Crystal	Theory	Remark	log10(k_rev/s⁻¹) at 300 °C, per site at unit coverages
surface reaction cyclo[CH2CH2CH2CHCH]* → cyclo[CH2CH2CHCHCH]* + H* over the Al-terminated (110) plane of Al3Ta	harmonic transition-state theory on optB88-vdW//rev-vdW-DF2	the same calculation in rev-vdW-DF2 missed its lab check on barriers; a lower minimum than the products' lies just after the saddle	4.6